Calculations on Ti substitutional at the S site of freestanding single-layer 2H-WS₂ with HSE06 hybrid DFT (remark: not checked against measurements) yield a formation energy when neutral (from hcp Ti and α-S) of 2.94 eV.
With r2SCAN+rVV10, we obtain for Mg substitutional at the Mo site of freestanding single-layer 2H-MoTe₂ (remark: not checked against measurements) a neutral-state formation energy with hcp magnesium and body-centred cubic molybdenum as the reference phases of 2.03 eV.
With rev-vdW-DF2, we obtain for free-standing 2H-MoS₂ monolayer with an adsorbed Si atom (remark: not checked against measurements) a formation energy when neutral (from diamond-structure Si) of 3.09 eV.
Calculations on Bi on Se's site in free-standing monolayer 2H-WSe2 with rev-vdW-DF2 (remark: a lower bound, as the guest's own compounds aren't counted; not checked against measurements) yield a formation enthalpy of the neutral defect in the W-rich limit, with the Bi chemical potential set by solid Bi of 1.70 eV and a formation enthalpy of the neutral defect in the Se-rich limit, with the Bi chemical potential set by solid Bi of 2.44 eV.